## Ca1 F1 Sb1 Zn1 (space group P4/nmm, #129)
DFT (PBEsol) results
remark: doubtful
Hill Young's modulus EH: 40.73 GPa
Hill-averaged Poisson ratio: 0.380
polycrystalline transverse sound velocity: 1.671 km s⁻¹
Debye temperature ΘD from the average sound velocity: 209.2 K